| compound | symmetry | case | functional | result |
|---|---|---|---|---|
| Tb2TiN2S2 | I4/mmm | - | r²SCAN | mean surface energy of the equilibrium shape 0.65 J/m²; share of the equilibrium shape on its main form of face 58 %; flatness of the equilibrium shape 2.62; elongation of the equilibrium shape 1; sphericity of the equilibrium shape 0.75; formation energy of a 5 nm particle -1.981 eV per atom |
| rhombohedral KSbP2O8 | R-3, #148 | - | r²SCAN | mean surface energy of the equilibrium shape 0.50 J/m²; share of the equilibrium shape on its main form of face 58 %; flatness of the equilibrium shape 2.77; elongation of the equilibrium shape 1; sphericity of the equilibrium shape 0.74; formation energy of a 5 nm particle -2.103 eV per atom |
| monoclinic Hf8CaRb2N12 | C2/m, #12 | - | r²SCAN | mean surface energy of the equilibrium shape 0.79 J/m²; share of the equilibrium shape on its main form of face 68 %; flatness of the equilibrium shape 4.08; elongation of the equilibrium shape 1.09; sphericity of the equilibrium shape 0.65; formation energy of a 5 nm particle -1.575 eV per atom |
| hexagonal Co2Y2I | P-6m2, #187 | face: (0 0 1) | r²SCAN | mean surface energy of the equilibrium shape 0.65 J/m²; share of the equilibrium shape on its main form of face 58 %; flatness of the equilibrium shape 3.11; elongation of the equilibrium shape 1; sphericity of the equilibrium shape 0.76; share of the equilibrium shape on {0001} 58 % |
| DyAsO4 | I41/amd | - | r²SCAN | mean surface energy of the equilibrium shape 0.89 J/m²; share of the equilibrium shape on its main form of face 63 %; flatness of the equilibrium shape 1; elongation of the equilibrium shape 1.72; sphericity of the equilibrium shape 0.84; formation energy of a 5 nm particle -2.541 eV per atom |
| tetragonal TmAsO4 | I4_1/amd, #141 | - | r²SCAN | mean surface energy of the equilibrium shape 0.92 J/m²; share of the equilibrium shape on its main form of face 62 %; flatness of the equilibrium shape 1; elongation of the equilibrium shape 1.68; sphericity of the equilibrium shape 0.85; formation energy of a 5 nm particle -2.560 eV per atom |
| Rb2ZrO3 | Cmcm | - | r²SCAN | mean surface energy of the equilibrium shape 0.20 J/m²; share of the equilibrium shape on its main form of face 57 %; flatness of the equilibrium shape 2.74; elongation of the equilibrium shape 1.14; sphericity of the equilibrium shape 0.72; formation energy of a 5 nm particle -2.508 eV per atom |
| rhombohedral GaTlF6 | R-3, #148 | - | r²SCAN | mean surface energy of the equilibrium shape 0.67 J/m²; share of the equilibrium shape on its main form of face 38 %; flatness of the equilibrium shape 1; elongation of the equilibrium shape 1.13; sphericity of the equilibrium shape 0.94; formation energy of a 5 nm particle -2.370 eV per atom |